We ran r2SCAN on AuCu3Sn4 (space group #12) and found that its lattice constant a is 12.58 Å, its unit cell dimension b is 4.221 Å, its cell parameter along the c axis is 7.256 Å, its D_calc is 9.079 g/cm^3, its mean distance to the closest neighbouring atom is 2.606 Å and its conventional-cell β is 125.0 °. We ran AM05 on Ni3Cu2 (space group R-3m) and found that its magnetic moment per atom is 0.28 μB/atom. When SrGe2Te3 (space group #71) is calculated with HSE06, the computed min. direct gap is 1.261 eV. We ran r2SCAN on ordered In0.25Al0.75As (space group #42) and found that its mean atomic volume is 24.1 Å³/atom. When Co5RuCu (space group I4mm) is calculated with r2SCAN, the electronic DOS in a window of about ±0.2 eV centered on the Fermi energy is 0.851 states/eV per atom, the spin polarization ratio near the Fermi energy is -34.26 % and the largest local magnetic moment (spin contribution) is 1.888 μB. We ran r2SCAN on Ag2CdGeTe3S (space group #8) (Cm order with 50% unlike pairs) and found that its reciprocal of the direction-averaged inverse hole effective mass is 0.245 m_e and its relative energy vs. the P1 ordering with 67% heteroatomic pairs is 4.912 meV/atom. When Sc4NiPt2Au (space group #166) is calculated with PBEsol, the computed VBM–CBM gap is 0.00 eV. When TiRu4Al3 (space group #69) is calculated with PBEsol (remark: doubtful: it relaxed to a cell whose proportions differ from the given one's by over 8%), the mean atomic volume is 13.5 Å³/atom. When MoCr3 (space group #63) is calculated with PBEsol, the E_f is 0.07 eV/atom. When Cs4RbCuSb2 (space group #166) (-1% uniaxial strain along [1-100]) is calculated with HSE06, the mean atomic volume is 44.9 Å³/atom. When Co4P4Se3S (space group R3) (+2% biaxial strain in the (11-20) plane) is calculated with HSE06, the cell parameter along the c axis is 9.770 Å, the D_calc is 6.023 g/cm^3, the mean distance to the closest neighbouring atom is 2.254 Å, the shortest Se–neighbor distance in the first coordination shell is 2.268 Å, the longest Se bond length in the first coordination shell is 2.396 Å and the (11-20) out-of-plane strain is -0.798 %. When MoW3Se7Te (space group #156) is calculated with SevenNet-0 (machine-learned potential) (remark: doubtful: it includes the strain energy of another functional's geometry), the E_f is -0.58 eV/atom. When C15 NbCr2 (+1% uniaxial strain along [110]) is calculated with LDA, the computed VBM–CBM gap is 0.00 eV. When 1T-platinum disulfide (+2.25% shear strain between [11-20] and [0001]) is calculated with optB86b-vdW (remark: doubtful), the reciprocal of the direction-averaged inverse hole effective mass is 0.526 m_e. We ran vdW-DF2 on Bi2GeN (space group P63/mmc) (remark: doubtful: it includes the strain energy of another functional's geometry) and found that its E_f is 0.72 eV/atom. We ran MACE-MPA-0 (machine-learned potential) on SrAg3Al2 (space group #191) and found that its mean atomic volume is 21.4 Å³/atom.